crystal & system & method & remark & result \\
\hline
AlH$_{2}$(N,N'-dimethylacetamidinato) on the (0001) surface of ruthenium & Me-amd: N,N'-dimethylacetamidinate & detailed balance with unit sticking on RPBE//rev-vdW-DF2 & the same calculation in rev-vdW-DF2 missed its lab check on binding energies; some starts fell apart, so it may be short-lived & base-10 logarithm of the desorption rate constant in s⁻¹ at 400 °C -2.2 \\
C2H2 adsorbed on Al-terminated Ni2Al3(10-11) & - & detailed balance with unit sticking on optB88-vdW//rev-vdW-DF2 & the same calculation in rev-vdW-DF2 missed its lab check on binding energies & base-10 logarithm of the desorption rate constant in s⁻¹ at 200 °C -13.9; base-10 logarithm of the desorption rate constant in s⁻¹ at 300 °C -8.5; base-10 logarithm of the desorption rate constant in s⁻¹ at 400 °C -4.7 \\
CH$_{3}$NC(CH$_{3}$)NCH$_{2}$/RuAl(110) with mixed Al/Ru termination & - & detailed balance with unit sticking on r2SCAN+rVV10//rev-vdW-DF2 & the same calculation in rev-vdW-DF2 missed its lab check on binding energies; the slab's lower magnetic state isn't used & base-10 logarithm of the desorption rate constant in s⁻¹ at 200 °C -18.1; base-10 logarithm of the desorption rate constant in s⁻¹ at 300 °C -11.6; base-10 logarithm of the desorption rate constant in s⁻¹ at 400 °C -7.1 \\
AlBr on Al-terminated D0₂₃-ZrAl$_{3}$(110) & - & detailed balance with unit sticking on r2SCAN+rVV10//rev-vdW-DF2 & the same calculation in rev-vdW-DF2 missed its lab check on binding energies; some starts fell apart, so it may be short-lived & base-10 logarithm of the desorption rate constant in s⁻¹ at 200 °C -8.8; base-10 logarithm of the desorption rate constant in s⁻¹ at 300 °C -4.5; base-10 logarithm of the desorption rate constant in s⁻¹ at 400 °C -1.5 \\
Ir(C2H4)2Cp adsorbed on Ir(100) & - & detailed balance with unit sticking on r2SCAN+rVV10//rev-vdW-DF2 & the same calculation in rev-vdW-DF2 missed its lab check on binding energies & base-10 logarithm of the desorption rate constant in s⁻¹ at 200 °C -3.7; base-10 logarithm of the desorption rate constant in s⁻¹ at 300 °C 0.0; base-10 logarithm of the desorption rate constant in s⁻¹ at 400 °C 2.5 \\
AlH2(dmap) adsorbed on Al/Cu-terminated θ-CuAl2(101) & dmap: 1-dimethylamino-2-propoxide & detailed balance with unit sticking on RPBE//rev-vdW-DF2 & the same calculation in rev-vdW-DF2 missed its lab check on binding energies; a bond is so stretched that an adsorbate may be little more than its pieces & base-10 logarithm of the desorption rate constant in s⁻¹ at 200 °C 12.2; base-10 logarithm of the desorption rate constant in s⁻¹ at 300 °C 13.2; base-10 logarithm of the desorption rate constant in s⁻¹ at 400 °C 13.9 \\
Al(CH3)2Cp adsorbed on Al/Cu-terminated η2-CuAl(001) (axes b < c < a) & - & detailed balance with unit sticking on r2SCAN+rVV10//rev-vdW-DF2 & the same calculation in rev-vdW-DF2 missed its lab check on binding energies & base-10 logarithm of the desorption rate constant in s⁻¹ at 200 °C 1.2; base-10 logarithm of the desorption rate constant in s⁻¹ at 300 °C 4.2; base-10 logarithm of the desorption rate constant in s⁻¹ at 400 °C 6.2 \\
Al(Me-amd)I2* on Al-terminated NiAl(100) & Me-amd: N,N'-dimethylacetamidinate & detailed balance with unit sticking on r2SCAN+rVV10//rev-vdW-DF2 & the same calculation in rev-vdW-DF2 missed its lab check on binding energies; a bond is so stretched that an adsorbate may be little more than its pieces & base-10 logarithm of the desorption rate constant in s⁻¹ at 200 °C -19.1; base-10 logarithm of the desorption rate constant in s⁻¹ at 300 °C -12.0; base-10 logarithm of the desorption rate constant in s⁻¹ at 400 °C -7.1 \\
Co(CH$_{2}$CHCH$_{2}$)(CO)$_{3}$/Co(0001) adsorption system & - & detailed balance with unit sticking on optB88-vdW//rev-vdW-DF2 & the same calculation in rev-vdW-DF2 missed its lab check on binding energies; a ligand is bound by another atom than usual & base-10 logarithm of the desorption rate constant in s⁻¹ at 200 °C -7.8; base-10 logarithm of the desorption rate constant in s⁻¹ at 300 °C -3.1; base-10 logarithm of the desorption rate constant in s⁻¹ at 400 °C 0.1 \\
HBr adsorbed on Si-terminated HfSi(210) (axes b < c < a) & - & detailed balance with unit sticking on rev-vdW-DF2 & this method missed its lab check on binding energies & base-10 logarithm of the desorption rate constant in s⁻¹ at 200 °C 8.8; base-10 logarithm of the desorption rate constant in s⁻¹ at 300 °C 9.8; base-10 logarithm of the desorption rate constant in s⁻¹ at 400 °C 10.4 \\
AlF$_{3}$/Pt(111) adsorption system & - & detailed balance with unit sticking on r2SCAN+rVV10//rev-vdW-DF2 & the same calculation in rev-vdW-DF2 missed its lab check on binding energies & base-10 logarithm of the desorption rate constant in s⁻¹ at 200 °C 1.7; base-10 logarithm of the desorption rate constant in s⁻¹ at 300 °C 4.1; base-10 logarithm of the desorption rate constant in s⁻¹ at 400 °C 5.7 \\
MoO$_{2}$I/Mo(111) adsorption system & - & detailed balance with unit sticking on r2SCAN+rVV10//rev-vdW-DF2 & the same calculation in rev-vdW-DF2 missed its lab check on binding energies; a pose with a barely broken bond is lower; some starts fell apart, so it may be short-lived & base-10 logarithm of the desorption rate constant in s⁻¹ at 200 °C -61.1; base-10 logarithm of the desorption rate constant in s⁻¹ at 300 °C -47.1; base-10 logarithm of the desorption rate constant in s⁻¹ at 400 °C -37.3 \\
Al(C$_{2}$H$_{5}$)$_{2}$Cl/Al$_{3}$Sc(111) with mixed Al/Sc termination & - & detailed balance with unit sticking on optB88-vdW//rev-vdW-DF2 & the same calculation in rev-vdW-DF2 missed its lab check on binding energies & base-10 logarithm of the desorption rate constant in s⁻¹ at 200 °C -0.9; base-10 logarithm of the desorption rate constant in s⁻¹ at 300 °C 2.2 \\
N$_{2}$/Rh(100) adsorption system & - & detailed balance with unit sticking on rev-vdW-DF2 & this method missed its lab check on binding energies & base-10 logarithm of the desorption rate constant in s⁻¹ at 200 °C 9.1; base-10 logarithm of the desorption rate constant in s⁻¹ at 300 °C 10.4; base-10 logarithm of the desorption rate constant in s⁻¹ at 400 °C 11.3 \\
Sc(Me-amd)3 adsorbed on Sc/Si-terminated ScSi(010) (axes c < a < b) & Me-amd: N,N'-dimethylacetamidinate & detailed balance with unit sticking on r2SCAN+rVV10//rev-vdW-DF2 & the same calculation in rev-vdW-DF2 missed its lab check on binding energies & base-10 logarithm of the desorption rate constant in s⁻¹ at 200 °C -21.1; base-10 logarithm of the desorption rate constant in s⁻¹ at 300 °C -13.4; base-10 logarithm of the desorption rate constant in s⁻¹ at 400 °C -8.0 \\
CH$_{3}$F/CoSi$_{2}$(110) with mixed Co/Si termination & - & detailed balance with unit sticking on rev-vdW-DF2 & this method missed its lab check on binding energies & base-10 logarithm of the desorption rate constant in s⁻¹ at 200 °C 12.1; base-10 logarithm of the desorption rate constant in s⁻¹ at 300 °C 12.4; base-10 logarithm of the desorption rate constant in s⁻¹ at 400 °C 12.6 \\
cyclo-[CH(SiH$_{3}$)CHCHCHCH] on Si-terminated Mo$_{5}$Si$_{3}$(110) & - & detailed balance with unit sticking on optB88-vdW//rev-vdW-DF2 & the same calculation in rev-vdW-DF2 missed its lab check on binding energies; some starts fell apart, so it may be short-lived & base-10 logarithm of the desorption rate constant in s⁻¹ at 200 °C 2.1; base-10 logarithm of the desorption rate constant in s⁻¹ at 300 °C 5.2; base-10 logarithm of the desorption rate constant in s⁻¹ at 400 °C 7.3 \\
Ni(iPr-dad)2 adsorbed on Ni(111) & iPr-dad: 1,4-diisopropyl-1,4-diazabutadiene & detailed balance with unit sticking on optB88-vdW//rev-vdW-DF2 & the same calculation in rev-vdW-DF2 missed its lab check on binding energies & base-10 logarithm of the desorption rate constant in s⁻¹ at 200 °C -10.5; base-10 logarithm of the desorption rate constant in s⁻¹ at 300 °C -4.8; base-10 logarithm of the desorption rate constant in s⁻¹ at 400 °C -0.8 \\
cyclo[C(CH2CH3)(SiI3)CHCHCHCH] adsorbed on Ni/Si-terminated NiSi(010) (axes b < a < c) & - & detailed balance with unit sticking on rev-vdW-DF2 & this method missed its lab check on binding energies & base-10 logarithm of the desorption rate constant in s⁻¹ at 200 °C -2.0; base-10 logarithm of the desorption rate constant in s⁻¹ at 300 °C 1.9; base-10 logarithm of the desorption rate constant in s⁻¹ at 400 °C 4.7 \\
adsorbed Mo(PF$_{3}$)$_{6}$ on β-phase Mo$_{2}$N(001) with a mixed Mo–N termination & - & detailed balance with unit sticking on r2SCAN+rVV10//rev-vdW-DF2 & the same calculation in rev-vdW-DF2 missed its lab check on binding energies & base-10 logarithm of the desorption rate constant in s⁻¹ at 200 °C 8.5; base-10 logarithm of the desorption rate constant in s⁻¹ at 300 °C 9.9; base-10 logarithm of the desorption rate constant in s⁻¹ at 400 °C 11.0 \\
MoO$_{2}$Br$_{2}$* on tetragonal MoSi$_{2}$(110) (Mo/Si termination) & - & detailed balance with unit sticking on optB88-vdW//rev-vdW-DF2 & the same calculation in rev-vdW-DF2 missed its lab check on binding energies & base-10 logarithm of the desorption rate constant in s⁻¹ at 200 °C -23.0; base-10 logarithm of the desorption rate constant in s⁻¹ at 300 °C -15.8; base-10 logarithm of the desorption rate constant in s⁻¹ at 400 °C -10.8 \\
CH$_{3}$OH/Ti$_{5}$Si$_{3}$(0001) with mixed Si/Ti termination & - & detailed balance with unit sticking on rev-vdW-DF2 & this method missed its lab check on binding energies; the program warned about an electronic state & base-10 logarithm of the desorption rate constant in s⁻¹ at 200 °C 5.4; base-10 logarithm of the desorption rate constant in s⁻¹ at 300 °C 7.2; base-10 logarithm of the desorption rate constant in s⁻¹ at 400 °C 8.4 \\
SiH3OCH(CH3)2 adsorbed on Si/Ti-terminated C54-TiSi2(131) (axes a < b < c) & - & detailed balance with unit sticking on r2SCAN+rVV10//rev-vdW-DF2 & the same calculation in rev-vdW-DF2 missed its lab check on binding energies; some starts fell apart, so it may be short-lived & base-10 logarithm of the desorption rate constant in s⁻¹ at 200 °C -2.9; base-10 logarithm of the desorption rate constant in s⁻¹ at 300 °C 0.7; base-10 logarithm of the desorption rate constant in s⁻¹ at 400 °C 3.3 \\